DFT results

1. TbPt2Sn (P63/mmc), (0001) surface, ending in Pt over Sn: r2SCAN vacuum work function 4.6 eV
2. YPd2Ga3 (P6/mmm), (10-11) surface, ending in half a plane of Pd over Ga: r2SCAN vacuum work function 4.5 eV
3. MgRu2O6 (P321), (10-11) surface, ending in Ru over RuO3: r2SCAN vacuum work function 6.0 eV
4. (10$\bar{1}$0)-oriented FeScGe surface (P$\bar{6}$2m), terminated by Sc over Ge: r2SCAN vacuum work function 3.1 eV
5. (100)-oriented enargite-type Cu$_3$SbS$_4$ surface, terminated by CuSbS$_2$ over Cu$_2$S$_2$: r2SCAN vacuum work function 5.3 eV
6. HfNb2C3 (P-3m1), (10-11) surface, ending in half a plane of C over Nb, C and Hf: r2SCAN vacuum work function 4.0 eV
7. TmNi4Au (F-43m), (110) face, TmNi2Au-terminated, with 2 Ni beneath: r2SCAN vacuum work function 3.9 eV
8. (111)-oriented GaPd$_2$Sc surface (Fm$\bar{3}$m), terminated by Pd over Ga: r2SCAN vacuum work function 4.3 eV
9. (11$\bar{2}$1)-oriented InPtY surface (P$\bar{6}$2m), terminated by PtIn over Y: r2SCAN vacuum work function 4.1 eV
10. YCoGa5 (P4/mmm), (100) surface, ending in YCoGa2 over 3 Ga: r2SCAN vacuum work function 4.0 eV
11. (110)-oriented Ti$_2$BN surface (Cmcm), terminated by Ti over N, Ti and B: r2SCAN vacuum work function 3.1 eV
12. (001)-oriented ZnCuAgGeTe$_4$ surface (I$\bar{4}$), terminated by AgCu over 2 Te: r²SCAN+rVV10 vacuum work function 4.7 eV
13. BaMg2 (P63/mmc), (10-10) surface, ending in Ba2Mg over 2 Mg: r2SCAN vacuum work function 2.3 eV
14. (10$\bar{1}$0)-oriented Nb$_4$NiS$_8$ surface (P6$_3$/mmc), terminated by 2 Nb over 4 S: r2SCAN vacuum work function 4.2 eV
15. (010)-oriented orthorhombic MnBiO$_3$ surface, terminated by BiO over O: r2SCAN vacuum work function 2.9 eV
16. PrTi2Al20 (Fd-3m), (100) face, terminated by 2 Al, with PrAl4 beneath: r2SCAN vacuum work function 4.1 eV